First-principles data

We ran rev-vdW-DF2 on SrGaSiH (space group P3m1) ((10-10) plane strained biaxially by -2.4%) (remark: doubtful: the gap is so narrow that the bands may be inverted) and found that its mean electron effective mass is 0.29 m_e.
When Sr3Bi2O8 (space group R-3m) is calculated with PBEsol, the mean electron effective mass is 0.26 m_e.
We ran rVV10 on C6H12Se2 (space group P-1) and found that its mean electron effective mass is 2.53 m_e.
When NaGaPH (space group P6_3mc) is calculated with r²SCAN, the mean electron effective mass is 0.32 m_e.
We ran TASK on C6H14F2N2O10Sn2 (space group P-1) (at 3 GPa) (remark: doubtful) and found that its mean electron effective mass is 3.06 m_e.
We ran rVV10 on C4Cl3CoO4Sn (space group R3) and found that its mean electron effective mass is 2.55 m_e.
When LuCuO2 (space group P6_3/mmc) is calculated with BEEF-vdW, the mean electron effective mass is 0.63 m_e.
We ran r²SCAN on MgSiO3 post-perovskite (space group Cmcm) (-1.2% uniaxial strain along [100]) and found that its mean electron effective mass is 0.40 m_e.
When alpha-Bi2Te3 is calculated with r2SCAN+D3(BJ), the mean electron effective mass is 0.12 m_e. As measured, it has an electron mass of 0.58 m_e (tetradymite, density-of-states).
When Ba2Si3O8 (space group P2_1) ((001) plane strained biaxially by +1.5%) is calculated with TASK, the mean electron effective mass is 0.51 m_e.
When C14H8S2 (space group P2_1/c) (4 GPa) is calculated with rVV10, the mean electron effective mass is 1.47 m_e.
When InAl6P7 (space group R3m) is calculated with r²SCAN, the mean electron effective mass is 0.34 m_e.
We ran PBEsol on Cu4SiGeS6 (space group P1) and found that its mean electron effective mass is 0.15 m_e.
We ran HSE06 on CuScSe2 (space group P3m1) and found that its mean electron effective mass is 0.69 m_e.
We ran r2SCAN+D4 on C2H8N4O3 (space group P2_1/c) (0.5 GPa) and found that its mean electron effective mass is 2.85 m_e.
When C7H6ClNO2 (space group P-1) is calculated with LDA (remark: doubtful), the mean electron effective mass is 4.74 m_e.
When In2GaPAs2 (space group Pm) is calculated with r²SCAN (remark: doubtful: the gap is so narrow that the bands may be inverted), the mean electron effective mass is 0.03 m_e.
We ran r²SCAN on HfZrTi2O8 (space group Cm) ((001) plane strained biaxially by -2.4%) and found that its mean electron effective mass is 1.07 m_e.
We ran r2SCAN+D3(BJ)-ATM on C4H10N2O4 (space group Pccn) (-1% biaxial strain in the (010) plane) and found that its mean electron effective mass is 3.06 m_e.
We ran PBEsol on In2NbVO8 (space group P2) (lattice parameters set to In2TaNbO8 values) and found that its mean electron effective mass is 2.14 m_e.
When C5BCl2MnO5 (space group Fdd2) is calculated with optB88-vdW, the mean electron effective mass is 2.00 m_e.
When Mg2YSbO6 (space group R3) is calculated with rSCAN, the mean electron effective mass is 0.46 m_e.
When CF3I (space group Cmce) (at 0.5 GPa) is calculated with HISS, the mean electron effective mass is 6.07 m_e.
We ran PBEsol on LiNbIrTl (space group F-43m) (lattice parameters set to LiNbIrAl values) and found that its mean electron effective mass is 0.35 m_e.
We ran PBEsol on TlSbF6 (space group R-3) and found that its mean electron effective mass is 0.98 m_e.
We ran r2SCAN+rVV10 on SnC2N2Se2 (space group P-1) (lattice parameters set to SnC2N2S2 values) (remark: doubtful) and found that its mean electron effective mass is 1.26 m_e.
We ran r²SCAN on tetragonal CaTiO3 (space group I4/mcm) (-0.75% uniaxial strain along [110]) (remark: doubtful) and found that its mean electron effective mass is 0.85 m_e.
We ran r2SCAN+SOC on CaPb2S3 (space group P-3m1) and found that its mean electron effective mass is 0.22 m_e.
We ran r²SCAN on Al8PAs3Sb4 (space group C2) (+1.5% strain along [010], no Poisson relaxation) and found that its mean electron effective mass is 0.34 m_e.
We ran PBEsol on CsBe4As3 (space group P4/mmm) and found that its mean electron effective mass is 0.35 m_e.
We ran r2SCAN+rVV10 on KLiCdSe2 (space group C2/m) and found that its mean electron effective mass is 0.23 m_e.
When Mg2C3 (space group Pnnm) (+1% biaxial strain in the (001) plane) is calculated with PBEsol, the mean electron effective mass is 0.45 m_e.